{"formula": "Ta2NbW2Mo4", "sg": "C2/m", "case": "(100) surface, 19.3 Å film", "xc": "vdW-DF-cx", "remark": "doubtful: it includes the strain energy of another functional's geometry", "surface energy [J/m^2]": 3.82}
{"formula": "IrBaO3", "sg": "P63mc", "case": "(10-10) slab, 4.9-Å-thick slab", "xc": "MACE-MPA-0 (machine-learned potential)", "surface energy [J/m^2]": 0.54}
{"formula": "PtPdGe", "sg": "P4/nmm", "case": "(1 0 0) slab, 9.6-Å-thick slab", "xc": "DFT (PBEsol)", "surface energy [J/m^2]": 1.47}
{"formula": "ZrCuSn", "sg": "P-6m2", "case": "(11-20) surface, 8.8 Å film", "xc": "r2SCAN meta-GGA", "surface energy [J/m^2]": 1.51}
{"formula": "Zn3Au2Nb", "sg": "P4/mmm", "case": "(1 0 1) slab, 11.1-Å-thick slab", "xc": "DFT (PBEsol)", "surface energy [J/m^2]": 1.44}
{"formula": "NiTaGe", "sg": "Pnma", "case": "(0 1 0) slab, 7.5-Å-thick slab", "xc": "r²SCAN+rVV10", "surface energy [J/m^2]": 2.74}
{"formula": "Ta3Ge2", "sg": "P4/mbm", "case": "(1 0 0) slab, 3.4-Å-thick slab", "xc": "r2SCAN meta-GGA", "surface energy [J/m^2]": 2.43}
{"formula": "Ni2Cu", "sg": "I41/amd", "case": "(001) surface, 15.7 Å film", "xc": "HISS", "remark": "doubtful: it includes the strain energy of another functional's geometry", "surface energy [J/m^2]": -0.96}
{"formula": "Ag2BeI4", "sg": "I-42m", "case": "(1 0 1) slab, 16.7-Å-thick slab", "xc": "HISS", "remark": "doubtful: it includes the strain energy of another functional's geometry", "surface energy [J/m^2]": 0.08}
{"formula": "Mo5Sc", "sg": "C2/m", "case": "(1 0 0) slab, 14.3-Å-thick slab", "xc": "r2SCAN meta-GGA", "surface energy [J/m^2]": 3.12}
{"formula": "HfRhCuZn", "sg": "F-43m", "case": "(110) surface, 10.9 Å film", "xc": "HSE06 hybrid DFT", "remark": "doubtful: it includes the strain energy of another functional's geometry", "surface energy [J/m^2]": 1.65}
{"formula": "Cd3BeS4", "sg": "I-42m", "case": "(1 0 0) slab, 8.4-Å-thick slab", "xc": "r²SCAN+rVV10", "surface energy [J/m^2]": 1.32}
{"formula": "Co2La2Mg", "sg": "P4/mbm", "case": "(1 0 0) slab, 10.9-Å-thick slab", "xc": "DFT (PBEsol)", "surface energy [J/m^2]": 0.72}
{"formula": "Li2O", "sg": "P42/mnm", "case": "(0 0 1) slab, 18.4-Å-thick slab", "xc": "HSE06 hybrid DFT", "surface energy [J/m^2]": 1.24}
{"formula": "Ir2TaScCa", "sg": "I-4m2", "case": "(1 0 0) slab, 8.7-Å-thick slab", "xc": "HSE06 hybrid DFT", "remark": "doubtful: it includes the strain energy of another functional's geometry", "surface energy [J/m^2]": 1.58}
{"formula": "Pd4RhCa5", "sg": "P4/mmm", "case": "(1 0 1) slab, 10.3-Å-thick slab", "xc": "r2SCAN meta-GGA", "surface energy [J/m^2]": 1.03}